MoPt2Si3 (Pmc21, No. 26), neutral native Si interstitial (Si_i), 24-atom cell by DFT-PBEsol → D(E) averaged from about 0.4 eV below to about 0.4 eV above EF 0.349 states/eV per atom
NaTl-type LiCd, Hg dopant on a Cd site (Hg_Cd), 3.12% Hg by DFT-PBE → D(E) averaged from about 0.4 eV below to about 0.4 eV above EF 0.309 states/eV per atom